MgPb4Se5 in C2/m, (1 0 0) face, thickness t = 12.2 Å by r2SCAN -> electron affinity 3.29 eV
Ag2Al in P-62m, neutral Ag-on-Al antisite (site 2 of 2), 27-atom cell, Al-rich by PET-OMAD-S (machine-learned potential) -> E_form 0.39 eV
Se2Ta2Te4W in P3m1, point defect Ta_Te⁰ (site 3 of 4), 36-atom simulation cell by HSE06 (remark: doubtful: the cells may differ in a second way, such as a distortion that only some of them made, so their differences needn't come from the stated change) -> average DOS within approximately ±0.4 eV of the Fermi level 0.321 states/eV per atom
CaCuSb in P63/mmc, (11-20) surface, 8.8 Å film by HSE03+SOC -> computed VBM–CBM gap 1.19 eV
hexagonal ZrO in P-62m, Li substituting for Zr (3-fold site), 1 in 18 by HSE06 -> energy of substitution 3.02 eV
AlCo2W in P4/mmm by MACE-MPA-0 (machine-learned potential) -> bulk elastic modulus 260 GPa
Nb2Si2W in P4/mbm, (1 0 0) face, thickness t = 9.8 Å by PET-OMat-S (machine-learned potential) -> surface energy per unit area 2.29 J/m2
CoPtSe4 in P2/m, sheet, 3 layers by optPBE-vdW -> average DOS within approximately ±0.2 eV of the Fermi level 0.608 states/eV per atom
HfMoN2 in P-6m2, point defect Va_N⁰ (next to 3 Hf and 3 Mo), 32-atom cell, μi = μi(pure element) by r2SCAN -> E_form 1.30 eV
Mg3TiRh4 in R-3m, (10-10) surface, 6.3 Å film by PET-OMAD-S (machine-learned potential) -> surface energy per unit area 2.01 J/m2
ordered Cu4Si0.5Ge0.5 in P4/m by r²SCAN+SOC -> average DOS within approximately ±0.4 eV of the Fermi level 0.247 states/eV per atom, formation energy referenced to the C2/m phases of Cu4Ge and Cu4Si 1.033 meV per atom
Nb4VMn5 in P4/mmm, (110) surface, 4.2 Å film by WC (remark: doubtful) -> workfunction 4.43 eV
CaClO in C2/m by r²SCAN0 -> computed VBM–CBM gap 6.25 eV
MoSi2Zr2 in P4/mbm, point defect In_Si, 1 of 12 replaced by r2SCAN -> unit-cell parameter a 6.771 angstrom, c-axis lattice parameter 3.805 angstrom, ⟨dNN⟩ (dopant site, 9-fold coordination) 2.796 angstrom, per-atom volume change ΔV/V0 1.888 %
Al2CaCu2 in P4/nmm, (1 0 0) face, thickness t = 6.2 Å by HSE06 -> workfunction 3.68 eV
stannite Cu2GeHgS4, point defect Te_S, 1 of 16 replaced by optB86b-vdW (remark: doubtful: it includes the strain energy of another functional's geometry) -> energy of substitution 0.95 eV